pyrochlore Lu2Sn2O7 by r²SCAN => low-frequency dielectric constant 21